Q: What does rev-vdW-DF2//r2SCAN+rVV10 give for the reaction O-Ru(C5H5)* + O3 → O-Ru(C5H5O3)* (oxidant's insertion; following O-H* + RuCp2 → O-Ru(C5H5)* + CpH; the grafted Ru is bonded to one O and one OH of the surface) on α-cristobalite SiO2(101) with 4.9 single silanols per nm² (1.63 nm² cell) (remark: not checked against measurements)?
A: The ΔE_rxn from the separated reactants to the product is -0.85 eV.

Q: What does optB88-vdW//rev-vdW-DF2 give for NH₃* → NH₂* + H* on acac-precovered Ir(211) (1.6 acac/nm²) (1.82 nm² cell, acac: acetylacetonate) (remark: not checked against measurements; the layer rearranges into a lower form than its reference; the layer has a lower arrangement that the search missed; the search may have missed a lower arrangement of the layer)?
A: The energy of reaction with all species adsorbed separately is -0.38 eV.